{"compound": "WMoS₂Se₂", "system": "point defect N(S) (next to 2 Mo and 1 W) in a sheet, 1 in 12", "method": "r²SCAN", "remark": "doubtful", "electron affinity χ [eV]": 4.86}
{"compound": "CsAuTe₂Se(001) surface", "space_group": "C2/c, No. 15", "system": "11.4 Å film", "method": "HSE", "electron affinity χ [eV]": 3.45}
{"compound": "ZrPt₂Se₅Te", "space_group": "Cm, No. 8", "system": "two-dimensional (2D) nanosheet, 1 layer", "method": "HSEsol", "remark": "doubtful", "electron affinity χ [eV]": 4.36}
{"compound": "WMo₂Se₆", "system": "neutral point defect Mo(Se) (next to 2 Mo and 1 W) in a sheet, 27-atom cell", "method": "AM05", "remark": "doubtful", "electron affinity χ [eV]": 3.92}
{"compound": "Sb₂OS₂(100) surface", "space_group": "Cmc2₁, No. 36", "system": "7.7 Å film", "method": "TASK", "remark": "doubtful: the cells may differ in a second way, such as a distortion that only some of them made, so their differences needn't come from the stated change", "electron affinity χ [eV]": 3.33}
{"compound": "SnSSe", "system": "sheet", "method": "LDA", "electron affinity χ [eV]": 5.42}
{"compound": "Hf₂S₃Se", "space_group": "P2₁/m, No. 11", "system": "two-dimensional (2D) nanosheet, 2 layers", "method": "MGGAC", "electron affinity χ [eV]": 5.19}
{"compound": "Ga₄Al₂AsSb₅(100) surface", "space_group": "C2, No. 5", "system": "19.2 Å film", "method": "r2SCAN+D3(BJ)-ATM", "electron affinity χ [eV]": 4.12}
{"compound": "InAl₄N₂P₃(112̄0) surface", "space_group": "R3m, No. 160", "system": "3.6 Å film", "method": "HSE", "electron affinity χ [eV]": 3.34}
{"compound": "WMo₄S₅Se₅", "space_group": "Cm, No. 8", "system": "two-dimensional (2D) nanosheet, 2 layers", "method": "rev-vdW-DF2", "remark": "doubtful", "electron affinity χ [eV]": 4.40}
{"compound": "SrGe₂I₆", "space_group": "C2/m, No. 12", "system": "two-dimensional (2D) nanosheet, 2 layers", "method": "vdW-DF2", "electron affinity χ [eV]": 4.08}
{"compound": "PtSSe", "space_group": "P3̄m1, No. 164", "system": "two-dimensional (2D) nanosheet, 2 layers", "method": "LDA", "electron affinity χ [eV]": 5.30}
{"compound": "Sc₂Sb₂Se₃Te₃", "space_group": "Cm, No. 8", "system": "two-dimensional (2D) nanosheet, 2 layers", "method": "r2SCAN+D3(BJ)", "remark": "doubtful", "electron affinity χ [eV]": 3.99}
{"compound": "Cs₂BeO₂(010) surface", "space_group": "C2/m, No. 12", "system": "11.7 Å film", "method": "LAK", "electron affinity χ [eV]": 0.84}
{"compound": "BeO(110) surface", "space_group": "F4̄3m, No. 216", "system": "10.8 Å film", "method": "rMGGAC", "electron affinity χ [eV]": 0.82, "measured": "BeO (P63mc): electron affinity = 1.5 eV"}
{"compound": "NaGaAs(001) surface", "space_group": "C2/m, No. 12", "system": "14.2 Å film", "method": "r²SCAN", "electron affinity χ [eV]": 2.30}
{"compound": "Cs₂OsO₂Cl₄(100) surface", "space_group": "I4/mmm, No. 139", "system": "7.2 Å film", "method": "GGA-PBEsol", "electron affinity χ [eV]": 4.18}
{"compound": "KIrS₂(112̄0) surface", "space_group": "R3̄m, No. 166", "system": "7.4 Å film", "method": "LDA", "electron affinity χ [eV]": 3.37}
{"compound": "KSr₂RuO₅(100) surface", "space_group": "Immm, No. 71", "system": "7.7 Å film", "method": "GGA-PBEsol", "remark": "not the ground state", "electron affinity χ [eV]": 2.67}
{"compound": "As₂O₃", "space_group": "P2₁, No. 4", "system": "two-dimensional (2D) nanosheet, 2 layers", "method": "r2SCAN+D3(BJ)-ATM", "remark": "doubtful", "electron affinity χ [eV]": 2.13}
{"compound": "MoVPt2Se8", "space_group": "P2", "system": "sheet, 2 layers", "method": "r2SCAN+rVV10", "electron affinity χ [eV]": 4.84}
{"compound": "Eu₂CN₂Cl₂(010) surface", "space_group": "C2/m, No. 12", "system": "10.3 Å film", "method": "HSE", "electron affinity χ [eV]": 1.33}
{"compound": "LaCu₂InO₄(112̄0) surface", "space_group": "P3̄m1, No. 164", "system": "7.2 Å film", "method": "HSE12s+SOC", "electron affinity χ [eV]": 2.85}
{"compound": "InAl₂Sb₃(010) surface", "space_group": "Imm2, No. 44", "system": "13.3 Å film", "method": "HSE03", "electron affinity χ [eV]": 3.99}
{"compound": "KAg₂VO₄(100) surface", "space_group": "I4̄2m, No. 121", "system": "14.5 Å film", "method": "r²SCAN", "electron affinity χ [eV]": 4.02}
{"compound": "In₂TeSe", "space_group": "Cm, No. 8", "system": "two-dimensional (2D) nanosheet, 1 layer", "method": "MGGAC", "remark": "doubtful", "electron affinity χ [eV]": 3.55}
{"compound": "Pb₃SSeTe(010) surface", "space_group": "P2₁/m, No. 11", "system": "8.7 Å film", "method": "GGA-PBEsol", "electron affinity χ [eV]": 3.80}
{"compound": "PtSiS", "space_group": "Pca21", "system": "(100) surface, 8.6 Å film", "method": "EV93", "electron affinity χ [eV]": 4.24}
{"compound": "In₆P₂As₃Sb(110) surface", "space_group": "P2/m, No. 10", "system": "10.3 Å film", "method": "r²SCAN", "electron affinity χ [eV]": 4.34}
{"compound": "CaBiS₂Br(010) surface", "space_group": "C2/m, No. 12", "system": "4.0 Å film", "method": "HSE12", "electron affinity χ [eV]": 3.25}
{"compound": "Li₂Ba₂PSb(112̄0) surface", "space_group": "P6̄m2, No. 187", "system": "7.0 Å film", "method": "r2SCAN+D4", "electron affinity χ [eV]": 2.13}
{"compound": "CaAlSiN3", "space_group": "P21", "system": "(100) surface, 4.9 Å film", "method": "r2SCAN+D3(BJ)", "electron affinity χ [eV]": 1.07}